potassium tetrachloroferrate(III) (Ama2, No. 40) was studied in GGA-PBE, where its mass density equals 1.94 g/cm^3 and its cohesive energy Ec equals 3.20 eV atom⁻¹.
Within r²SCAN, Be3Ni2Ti (P6/mmm, No. 191) is found to have a mass density of 5.17 g/cm^3, an energy above the lowest-energy combination of other phases of 55 meV/atom, a cohesive energy Ec of 4.64 eV atom⁻¹ and a density of states at the Fermi level of 0.50 per eV per atom.
Within r²SCAN, Ni3Li2O5 (C2/m, No. 12) is found to have a mass density of 5.25 g/cm^3 and a cohesive energy Ec of 4.61 eV atom⁻¹.
Within r²SCAN, CoFeP (F-43m, No. 216) is found to have a mass density of 6.96 g/cm^3, an energy above the lowest-energy combination of other phases of 169 meV/atom, a cohesive energy Ec of 4.52 eV atom⁻¹ and a density of states at the Fermi level of 0.74 per eV per atom.
AlTeI (P21/m, No. 11) was studied in r²SCAN+rVV10, where its mass density equals 4.27 g/cm^3, its energy above the lowest-energy combination of other phases equals 17 meV/atom and its cohesive energy Ec equals 3.20 eV atom⁻¹.
Within GGA-PBE, PtLaGe (I41md, No. 109) is found to have a mass density of 9.64 g/cm^3, an energy above the lowest-energy combination of other phases of -84 meV/atom, a cohesive energy Ec of 5.59 eV atom⁻¹ and a density of states at the Fermi level of 0.61 per eV per atom.
Within GGA-PBE, NiTa2 (I4/mmm, No. 139) is found to have a mass density of 14.58 g/cm^3, an energy above the lowest-energy combination of other phases of 223 meV/atom, a cohesive energy Ec of 7.03 eV atom⁻¹ and a density of states at the Fermi level of 1.50 per eV per atom.
FeKBr3 (Pnma, No. 62) was studied in r²SCAN+U+rVV10, where its mass density equals 4.08 g/cm^3 and its energy above the lowest-energy combination of other phases equals -22 meV/atom.
Within r²SCAN+U, Fe2SiO4F (P-1, No. 2) is found to have a mass density of 3.93 g/cm^3 and an energy above the lowest-energy combination of other phases of 52 meV/atom.
Li2EuCu2 (I4/mmm) was studied in r²SCAN, where its mass density equals 5.02 g/cm^3, its energy above the lowest-energy combination of other phases equals 63 meV/atom, its cohesive energy Ec equals 2.63 eV atom⁻¹ and its density of states at the Fermi level equals 0.55 per eV per atom.
Within r²SCAN, Y2FePt3 (R-3m) is found to have a mass density of 12.42 g/cm^3, an energy above the lowest-energy combination of other phases of 57 meV/atom, a cohesive energy Ec of 5.99 eV atom⁻¹ and a density of states at the Fermi level of 0.49 per eV per atom.
Au2EuNa (Cmcm, No. 63) was studied in GGA-PBE, where its mass density equals 9.32 g/cm^3, its energy above the lowest-energy combination of other phases equals 51 meV/atom, its cohesive energy Ec equals 2.83 eV atom⁻¹ and its density of states at the Fermi level equals 0.61 per eV per atom.